## CoNiSi₄ (P4/mmm, No. 123)
DFT (PBEsol) results
cell volume per atom: 12.6 Å3/atom

## ZnSe, (11-20) film, about 8 Å thick, with Te for the outermost Se
PBE+D3(BJ) results
electron affinity (EA): 3.37 eV

## PdAuSn₈ (C222, No. 21)
PET-OMAD-S (machine-learned potential) results
cell volume per atom: 24.1 Å3/atom

## CaMgS₂ (R-3m, No. 166)
DFT (PBE) results
theoretical largest energy gap near the Fermi level: 2.700 eV
theoretical electronic gap between occupied and empty levels: 2.700 eV

## InGaAsSb (R3m, No. 160)
DFT (PBEsol) results
total density of states (TDOS) at EF: 0.099 states/eV per atom

## CdBrI (P3m1, No. 156), 2D slab, 4-layer-thick film
PBE+D3(BJ) results
cleavage energy: 0.23 J/m²

## Sc₂CuAl (Fm-3m, No. 225)
DFT-LDA results
cell volume per atom: 17.5 Å3/atom

## YScCl₂ (P2/m, No. 10)
PBE+D3(BJ) results
theoretical band gap Eg: 0.00 eV

## Hf₂Mo₂C₃ (R3m, No. 160), Nb substituting for Mo (Nb_{Mo}) (3-fold site), on 1 of 8 sublattice sites
MACE-MPA-0 (machine-learned potential) results
substitutional energy: -0.31 eV

## WMoSi₄ (Cmmm, No. 65)
PET-OMAD-S (machine-learned potential) results
polycrystalline shear modulus in the Voigt-Reuss-Hill approximation: 164.1 GPa
Hill-averaged Young's modulus: 390.3 GPa
Hill-averaged Poisson ratio: 0.189
longitudinal wave speed cL in a polycrystal: 7.250 km/s
polycrystalline shear wave velocity: 4.489 km/s
Debye temperature from elastic wave velocities: 621.6 K

## Al6As5P (P31m)
PET-OMat-S (machine-learned potential) results
bulk modulus B: 67 GPa

## Ti₂Ni₂GeSi (Pmn2₁, No. 31)
DFT (PBE) results
N(E) within ~0.4 eV of EF: 0.571 states/eV per atom